VZrO₄F [C2/m] | HSE06 hybrid DFT | calculated band gap: 4.18 eV
InLaGe [Cmcm] | r2SCAN meta-GGA | field gradient Vzz (La): 5.80 ×10²¹ V/m² | field gradient's asymmetry (La): 0.77 | quadrupole coupling size (La): 28.9 MHz | highest NQR line (La): 5.80 MHz | field gradient Vzz (In): 13.9 ×10²¹ V/m² | field gradient's asymmetry (In): 0.30